First-principles data

crystal; case; method; remark; result
amorphous 89TiO2·4.7Nb2O5·6.3PbO; -; r²SCAN+rVV10; a learned potential made the glass; "high-frequency dielectric constant ε∞ 5.50; static relative permittivity 33.4"
amorphous 61.3Al2O3·22.6SiO2·16.1SrO; -; r2SCAN; a learned potential made the glass; static relative permittivity 8.123
amorphous Si0.83Zr0.17O0.364N1.091; -; r²SCAN+rVV10; a learned potential made the glass; "volumetric mass density 3.432 g/cm³; Young's modulus (Y) 190.167 GPa; average coordination number of the cations 4.337; average distance between bonded atoms 1.827 Å; formation energy per atom (E_form) -1.577 eV/atom"
amorphous In65Hf24Zr11 oxide; -; r²SCAN+rVV10; "a learned potential made the glass; this method failed its lab check; its conductivities tend to be low"; "diffuson thermal conductivity (Allen-Feldman) at room temperature 0.808 W/m·K; thermal diffusivity α at room temperature 0.325 mm²/s"
amorphous Si0.69Ba0.31O0.676N0.676; -; r²SCAN+rVV10; "a learned potential made the glass; this method failed its lab check; its conductivities tend to be low"; Allen–Feldman thermal conductivity κAF at T = 600 K 0.757 W/m·K
amorphous Ta28.57O71.43; C replacing Ta, mean over sites; HSE06; "this method missed its lab check; a learned potential made the glass; only 3 of 6 sites gave a value"; "unrelaxed charge transition level from E_VBM, 0 → -1 in the 0 geometry 2.93 eV; unrelaxed charge transition level, energy below E_CBM, 0 → -1 in the 0 geometry 2.00 eV; unrelaxed charge transition level from E_VBM, -3 → -2 in the -3 geometry 1.81 eV; unrelaxed charge transition level, energy below E_CBM, -3 → -2 in the -3 geometry 3.06 eV"
amorphous 75HfO2·21.9La2O3·3.1Al2O3; -; r²SCAN with HSE06's shift; a learned potential made the glass; "calculated Tauc band gap 5.475 eV; refractive index at 633 nm 2.049"
amorphous 93SiO2·7P2O5; -; r2SCAN; a learned potential made the glass; static relative permittivity 3.940
amorphous Si0.58Al0.33Sr0.09O0.698N0.698; -; r²SCAN+rVV10; a learned potential made the glass; "⟨Z*⟩ of Al 2.71 e; ⟨Z*⟩ of N -2.27 e; ⟨Z*⟩ of O -1.94 e; ⟨Z*⟩ of Si 3.13 e; ⟨Z*⟩ of Sr 2.53 e"
amorphous 83.5In2O3·16.5HfO2; -; r²SCAN+rVV10; "a learned potential made the glass; this method failed its lab check; its conductivities tend to be low"; "diffuson thermal conductivity (Allen-Feldman) at room temperature 0.822 W/m·K; thermal diffusivity α at room temperature 0.326 mm²/s"
amorphous 51ZrO2·49TiO2; -; r²SCAN+rVV10; a learned potential made the glass; "harmonic cV at 500 K 0.649 J/(g K); harmonic cV at 600 K 0.673 J/(g K)"
Fe81Co5B14 glass; -; r2SCAN; a learned potential made the glass; density d 7.47 g/cm³